Calculated properties

1. cubic BAs in F-43m, Cl on As's site, charge +2: HSE06 (remark: from a small supercell, whose images affect the defect strongly; rough, as an atom is too loosely held to be harmonic) on-site force constant of Cl along the softest direction 4.3 eV/Å², intermediate principal on-site spring constant k_mid of chlorine 4.6 eV/Å², largest eigenvalue of the on-site force-constant matrix of Cl 5.0 eV/Å²
2. c-boron nitride, chlorine interstitial, charge +1: r²SCAN (remark: rough, as a distortion around the defect is nearly unstable) on-site force constant of Cl along the softest direction 19.6 eV/Å², intermediate principal on-site spring constant k_mid of chlorine 30.4 eV/Å², largest eigenvalue of the on-site force-constant matrix of Cl 79.6 eV/Å²